tetragonal YCu₄Zn₂ (I4/mmm) was studied in DFT-r2SCAN, where its density of states within about 0.4 eV of the Fermi level equals 0.402 states/eV per atom.
A neutral Au vacancy in RhPt6Au (P4/mmm) (32-atom cell) was studied in DFT-r2SCAN, where its mean outward shift of the defect site's first shell of neighbours equals -0.080 Å and its largest shift of a host atom equals 0.101 Å.